Crystal & Symmetry & Method & ΔH_mix relative to TaGe2 (I4/mmm) and TaSi2 (I4/mmm) [meV atom⁻¹] \\
\hline
TaSiGe & Fmm2 & PET-OMat-S (machine-learned potential) & 20.34 \\